Compound, Space group, Theory, Remark, Electronic density of states near the Fermi level (within about 0.4 eV) [states/eV per atom], Electron spin polarization in an energy window around E_F [%]
Cu2Sc3GaO8 (copper scandium gallium oxide), "R-3m, No. 166", DFT (PBE), doubtful, 0.502, -78.56